1. triclinic As₇Ga₅In₂ (P1): GGA-PBE (remark: doubtful: it relaxed to a cell whose proportions differ from the given one's by over 8%) volume per atom 25.3 A^3/atom
2. hexagonal ordered Si₀.₅Ge₀.₅ (P6̄m2), [112̄0] axis strained uniaxially by +1.6%: HSEsol calculated smallest direct gap 0.563 eV
3. ZrSi2O6 (C222), +3% biaxial strain in the (010) plane: GGA-PBE cell parameter a 5.369 angstrom, cell length b 9.605 angstrom, cell length c 6.222 angstrom, crystallographic density D_x 2.519 g/cm3, average nearest-neighbor distance ⟨d_NN⟩ 1.677 angstrom, shortest O nearest-neighbour distance 1.639 angstrom
4. rhombohedral InN₂Y (R3̄m): revTPSS volume per atom 13.6 A^3/atom